| formula | space group | case | method | electron affinity χ [eV] |
|---|---|---|---|---|
| tetragonal HfBa₂O₄ | I4/mmm | (001) facet, 13.6 Å slab | HSE06@PBE | 0.83 |